Simulation summary

formula, space group, functional, magnetic moment per atom [Bohr magnetons per atom]
Cu3Ga, #194, DFT-r2SCAN, 0.00